compound; space group; system; method; remark; energy relative to the Pm order with 38% unlike pairs [meV/atom]
GaAl3N4; Cm, #8; P3m1-type ordering; PET-OMat-S (machine-learned potential); -; 1.684
Ga3AlN4; Cm, #8; -; PW91; doubtful: it includes the strain energy of another functional's geometry; 0.652
MgZn3O4; Pm, #6; Pm-ordered, unlike-pair fraction 42%; rigid-ion Morse (force field); -; -0.173